Calculated properties

Formula, Symmetry, Case, Method, Remark, Result
rutile tin dioxide, -, "gold atom occupying a tin lattice site (Au_Sn), charge 0, spin 1/2, about C2h symmetry, nucleus: Sn with 6 O at 2.05 to 2.09 Å, 3.71 Å from the atom with the most spin, mean of 4 alike", PBEsol on HSE06 geometries, the isotropic part lacks core polarization, isotropic ¹¹⁹Sn hyperfine coupling constant A_iso -33.3 MHz; anisotropic part (A∥ − a)/2 of the ¹¹⁹Sn hyperfine interaction -1.43 MHz
h-boron nitride, "P63/mmc, no. 194", "beryllium atom occupying a boron lattice site (Be_B), at the measured lattice, charge 0, spin 1/2, about C2v symmetry, nucleus: Be with 3 N at 1.54 to 1.58 Å, part of the defect, 1.58 Å from the atom with the most spin", HSE06, -, "smallest in absolute value of the three ⁹Be principal hyperfine couplings 2.22 MHz; intermediate-magnitude principal ⁹Be hyperfine value 4.60 MHz; principal hyperfine value of Be-9, largest in magnitude 5.08 MHz"
amorphous In-Ga-Zn-O (In:Ga:Zn = 3:1:1), -, "In atom (bonded to 6 O; 3.57 Å from the defect) at an O vacancy (charge 0; the missing O was bonded to 1 In and 2 Ga; nearest metals In at 1.4 Å, Ga at 1.8 Å, Ga at 2.3 Å, In at 3.5 Å and In at 3.5 Å)", HSE06 on r2SCAN geometries, "such values missed their lab check, which had only other elements; a learned potential made the glass; it may ionize in a larger cell", C_Q (e²qQ/h) of ¹¹⁵In 180 MHz
C substituting for Si close to the interface of SiO2 with the polar 4H-SiC surfaces, -, "interface 2, 4H-SiC (000-1) (C face)/amorphous SiO2, d = 1.3 Å into the SiO2, site bonded to 4 O atoms", r2SCAN, one site in one model; shallow levels aren't counted; includes a wider rearrangement of the stack; involves a charge that breaks a bond of the interface's own, thermodynamically stable charge state with E_F at the 4H-SiC valence band maximum 0.00 e; equilibrium defect charge with E_F aligned to the bottom of the conduction band of 4H-SiC -2 e
ordered Sc0.125Al0.875N, "Cm, no. 8", "lead atom occupying an aluminum lattice site (Pb_Al), ordered alloy, Wyckoff position 2a, coordinated by 4 N at an average distance of 1.91 Å", r2SCAN with HSE06 band edges, this method missed its lab check on levels, "E_ZPL (hole capture, initial charge 0) 3.06 eV; Franck–Condon shift for hole capture at charge 0 0.82 eV; average phonon energy for hole capture in charge state 0 64 meV; lower limit of the Huang-Rhys parameter for hole capture at q = 0 13.0; classical barrier for nonradiative hole capture in charge state 0 1.52 eV; spectral width of the emission at room temperature (h⁺ capture, initial q = 0) 0.59 eV"
"bare tetragonal SrTiO3(001), SrO-ended", -, "ordered monolayer of the phosphonic acid C18H39O3P (R-PO(OH)2 → RPO3H* + H*, R = octadecyl, H* on a surface anion)", BEEF-vdW on rev-vdW-DF2 geometries, "this kind of calculation missed its lab check; at one density or more, protons moved, so the layer isn't quite the equation's product; at one density or more, includes a rearrangement of the surface", "surface coverage that minimizes the energy per molecule (out of 2.2, 3.3 and 4.95) 2.20 molecules/nm²"
amorphous Ga-Zn oxide (Ga:Zn = 2:1), -, "O atom (bonded to 3 Ga; 3.41 Å from the defect) at interstitial H (charge -1; as a hydroxyl; nearest metals Ga at 2.4 Å, Zn at 2.5 Å, Ga at 2.7 Å, Zn at 2.8 Å and Ga at 2.9 Å)", r2SCAN, such values missed their lab check; a learned potential made the glass; metals trap two of the electrons; includes a lasting rearrangement of the glass, C_Q(¹⁷O) 5.21 MHz; asymmetry parameter of the nuclear quadrupole interaction 0.10
"P-3m1 hexagonal La2O3 (0001) film, free-standing, 6 cation layers", -, "indexed on a 3.9 × 3.9 × 6.1 Å cell, 2×2 cell, bare, doped with 1 Hf for La and 1 N for O per 53 Å² cell, dopants in the middle layers", one-shot HSE06 on r2SCAN+rVV10 orbitals and geometries, not checked against measurements, solution energy (taking up monoclinic HfO2 and NH3 and giving off hexagonal La2O3 and H2O) 3.500 eV per Hf
"Ca and Si co-doped wurtzite GaN (16.7% and 16.7% of cation sites, respectively)", -, "film orientation (0001), biaxial strain 0%, one Ga32Ca8Si8N48 SQS, switching path: uniform, via layered hexagonal", r2SCAN+rVV10, -, average anion displacement relative to the cations 1.248 Å; path-averaged dynamical charge of the anion -3.00 e
diamond-cubic germanium, -, "indium–vacancy complex (In_Ge–V_Ge), at the measured lattice, charge 0, spin 1/2, about C2h symmetry, nucleus: Ge with 4 Ge at 2.45 to 2.46 Å, 6.34 Å from the atom with the most spin, mean of 2 alike", PBEsol on HSE06 geometries, probably depends on the cell's size; sensitive to the k-mesh; the isotropic part lacks core polarization, isotropic ⁷³Ge hyperfine constant -4.48 MHz; ⁷³Ge axial hyperfine parameter b (defined by A∥ = a + 2b) -0.15 MHz
amorphous In-Ga-Zn-O (In:Ga:Zn = 1:2:1), -, "Zn atom (neighbours O at 1.94, 1.97, 2.01 and 2.05 Å; nearest metal In at 2.96 Å; 4.78 Å from the defect) at an O vacancy with two H 2.4 and 2.7 Å away (charge +1; as H2; the missing O was bonded to 1 In, 1 Ga and 1 Zn; the metals nearest to the vacant site are Ga at 2.0 Å, Zn at 2.0 Å, In at 2.9 Å, Ga at 3.1 Å and Ga at 3.2 Å)", r2SCAN, a learned potential made the glass; this form is never the stable one in HSE06, s-orbital spin population in the atom's PAW sphere 0.003 electrons; on-site p spin magnetisation within the PAW radius 0.002 electrons; l = 2 spin population in the atom's PAW augmentation sphere 0.001 electrons
gaseous SbHBr, -, name: bromohydridoantimony, G0W0@ωB97X-D3(BJ)//ωB97X-D3(BJ), not checked against measurements, "binding energy of occupied level 7, counted from the highest, with levels of like energy grouped 17.5 eV; binding energy of occupied level 8, counted from the highest, with levels of like energy grouped 18.3 eV; binding energy of occupied level 9, counted from the highest, with levels of like energy grouped 24.0 eV"
aluminum (Al), "Fm-3m, no. 225", "atomic Cl adsorbate on the (111)-oriented surface, unreconstructed vicinal (332), close-packed B-type steps (triangular microfacet), terrace width 13.1 Å, one Cl per 8.5 Å of step length, Cl at a step site bound to 1 step-edge Al", r2SCAN+rVV10 on rescaled PBEsol geometries, not checked against measurements, ΔE vs. lowest-energy terrace site -0.39 eV
amorphous In-Ga-Zn-O (In:Ga:Zn = 2:1:2), -, "In atom (bonded to 5 O; 2.75 Å from the defect) at two interstitial H from a split H2 (charge 0; as one H on metal and a hydroxyl; the metals nearest to either H are Zn at 1.6 Å, In at 2.7 Å, In at 2.8 Å, Zn at 2.8 Å and In at 3.1 Å)", r2SCAN, not checked against measurements; a learned potential made the glass; with the core hole its sign may differ, initial-state In 1s core-level binding energy shift relative to the In average in the defect-free film -0.13 eV; initial-state ΔBE(In 1s) vs. the same atom without the defect 0.11 eV
potassium in place of an tungsten atom in amorphous WSi2, -, "sample mean, one value per site", r2SCAN, not checked against measurements; a learned potential made the glass; some hops differ from the host atom's; only 1 site gave a value; sites were chosen for an easy hop of the host's atom, activation energy of the vacancy hop relative to that of W itself (difference in barriers minus vacancy binding) -4.00 eV
"RuAl(001)/KNbO3(001)/RuAl(001) capacitor (P4mm film, Ru-terminated electrodes) under short-circuit boundary conditions", -, "16 cation planes thick, ending in NbO2 below and KO above, CsCl-type RuAl strained to fit the film, abrupt single-domain model, at the bottom electrode", PBEsol with a finer k-mesh on r2SCAN+rVV10 geometries, "the same calculation in r2SCAN+rVV10 missed its lab check; the electrode is strained by up to 5.8%; sensitive to the k-mesh; carriers spilled into the film in r2SCAN+rVV10, so barriers and fields reflect a pinned band edge, not the interface; includes any change in the interface's bonding", Φ_n(P away from electrode) − Φ_n(P toward electrode) 0.55 eV
niobium trialuminide (NbAl3), "I4/mmm, no. 139", "boron in an interstitial position (B_i), most stable position, B coordination: 4 Al + 2 Nb", r2SCAN, "rough, from a coarse k-mesh", defect relaxation volume 11.4 Å^3
"rearranged form of bare C54-TiSi2(001), after adsorbing 3.8 F per nm²", -, "removal of one surface atom as TiF(g), 1.57 nm² cell", r2SCAN+rVV10, "not checked against measurements; a rebuilt layer, which a real surface needn't reach; an upper bound", "removal energy at the easiest site found, with any ligands taken from the surface 5.75 eV"
ordered Hf0.5Zr0.5O2, "Pc, no. 7", "manganese atom occupying a hafnium lattice site (Mn_Hf), polar orthorhombic phase, Hf and Zr in alternate (001) planes, charge +1, spin 2, about C1 symmetry, nucleus: O with 1 Mn at 1.88 Å, 1 Hf at 2.14 Å and 2 Zr at 2.15 to 2.33 Å, 1.88 Å from the atom with the most spin", r2SCAN on HSE06 geometries, a state with opposed spins is lower; the ground state is unsure; in a test radical the isotropic part was over 25% off the all-electron value, ¹⁷O Fermi contact term 0.24 MHz; anisotropic ¹⁷O hyperfine coupling constant b (A∥ = a + 2b) 2.19 MHz
hydrogen-covered silicon (111) surface, -, "reaction GeCl2(g) + H* → GeHCl2* (insertion in a surface bond) at a surface Si atom, 1.15 nm² simulation cell", transition-state theory on ωB97M-V//r2SCAN+rVV10 with a CCSD(T) cluster correction, not checked against measurements, "log10[k(800 °C)/s⁻¹], starting from the adsorbed state 6.8; log10[k(1000 °C)/s⁻¹], starting from the adsorbed state 7.6"
α-cristobalite SiO2(101) surface with 4.9 single silanol groups per nm², -, "band of the Hf-O stretch of OH bonded to Hf and In (one mode per cell) at the reacting site after the step Hf-O-H* + InMe3 → Hf-O-InMe2* + CH4 (earlier: HfCl4 binds at O-H and loses Cl as HCl, then H2O replaces the grafted group's Cl with OH, releasing HCl (three times)), slab model with a cell area of 1.6 nm²", r2SCAN+rVV10, not checked against measurements; the product may have lower forms, "integrated IR absorption intensity per cell, polarised along the surface normal 20 km/mol"
"o-phase Hf0.5Zr0.5O2 MIM stack (TiN(111) electrodes, O excess of 5.6 atoms nm⁻²)", -, N atom (bonded to 5 Ti at 1.96 to 2.11 Å; 2.2 Å from the defect's centre; 1.1 Å into the electrode from the electrode's outer plane that the polarization points towards) at a Ti vacancy (2.3 Å into the electrode from the electrode's outer plane that the polarization points towards) in a stack, LAK ΔSCF on r2SCAN geometries, atoms' shifts narrowly missed their lab check; one small model of the interface; the oxide has a head-to-head domain wall, N 1s core-level shift relative to the same atom in the defect-free structure -0.64 eV
wurtzite aluminum nitride, -, "beryllium–beryllium complex (Be_Al–Be_Al), charge -1, spin 1/2, about Cs symmetry, nucleus: Al with 4 N at 1.87 to 1.91 Å, 1.88 Å from the atom with the most spin, mean of 2 alike", HSE06, -, ²⁷Al quadrupolar coupling constant 4.34 MHz; nuclear quadrupole coupling asymmetry η 0.66; spin density integrated over the atom's Voronoi cell 0.001 electrons; s-orbital spin population in the atom's PAW sphere -0.003 electrons; spin-up minus spin-down p occupation in the atom's PAW sphere -0.005 electrons; d contribution to the site's PAW-sphere spin magnetisation 0.004 electrons
"near-interface O vacancy with added NH, for a-Al2O3 on a-InGaZnO4", -, 1.5 Å into the a-InGaZnO4 from interface 1, TASK, one site in one model; a metastable level in HSE06; the glass itself may hold the carrier; the passivant doesn't stay bonded at the defect; includes a wider rearrangement of the stack; an unsure charge correction; the same calculation in HSE06 missed its lab check, (+4/+3) charge transition level above the a-InGaZnO4 VBM 0.69 eV
the reaction MoOCl4* → MoOCl3* + Cl* on Si-terminated Mo3Si(110) precovered with 14.8 H per nm², -, 1.35 nm² cell, r2SCAN+rVV10//rev-vdW-DF2, "the same calculation in rev-vdW-DF2 missed its lab check on clean surfaces' barriers; the saddle has no imaginary mode on a rigid slab; the layer rearranges into a higher form than its reference, and a lower one may exist; any barrier to entering the layer is left out", transition-state energy referenced to the vapor-phase reactant -3.42 eV
the reaction Ru(tmm)(CO)3* → Ru(CH2C(CH)CH2)(CO)3* + H* on Al-terminated RuAl(100) precovered with 5.0 C2H5 per nm², -, "1.61 nm² cell, tmm: trimethylenemethane", r2SCAN+rVV10//rev-vdW-DF2, the same calculation in rev-vdW-DF2 missed its lab check on clean surfaces' barriers, forward activation barrier from the adsorbed reactant 2.49 eV; transition-state energy referenced to the vapor-phase reactant 2.07 eV
4-atom Al cluster on β-Si3N4(10-10) with 4.5 NH2 and 4.5 NH per nm², -, without surface reaction, r2SCAN+rVV10, this method missed its lab check; may include a change of the surface itself, ΔE(upright or heaped − flat-lying) 0.50 eV
monoclinic ZrO2, P21/c, "C on O's site next to Nb on Zr's site, in its lowest form at each charge", HSE06, not checked against measurements, "relaxation volume for q = -2, E_F at the VBM 4.1 Å^3; relaxation volume ΔV_rel of the -2 charge state, Fermi energy at the conduction band edge 5.2 Å^3"
bare (10-10)-oriented GaN surface, -, "ordered monolayer of the carboxylic acid C12H25NO2 (R-COOH → RCOO* + H*, R = 11-aminoundecyl, H* on a surface anion), areal density 2.43 nm⁻², 2-molecule supercell", rev-vdW-DF2, -, tail gauche bond count 0 per cell; mean molecule–substrate bond count 2 per molecule; average O(molecule)–Ga(surface) bond distance 1.99 Å
amorphous indium zinc oxide with an atomic In:Zn ratio of 1:5, -, "Zn atom (bonded to 5 O at 2.01 to 2.16 Å), non-defective cell, melt-quench realization 4", r2SCAN, such values missed their lab check; a learned potential made the glass, nuclear quadrupole coupling constant C_Q of ⁶⁷Zn 20.0 MHz; asymmetry parameter of the nuclear quadrupole interaction 0.25
gaseous Bi(SiH3)2, -, name: bis(silyl)bismuth, binary-encounter-Bethe (BEB) theory on G0W0 levels//ωB97X-D3(BJ), this method missed its lab check, maximum of the total ionization cross section σ_ion(E) for electron collisions 15.4 Å²
single Sn interstitial in amorphous SiO2 containing one OH group for every six Si atoms, -, E_F at midgap, r2SCAN+rVV10 on r2SCAN geometries, not checked against measurements; the glass is a bond-switching model; no lower charge was tried, most stable charge state 0.00 e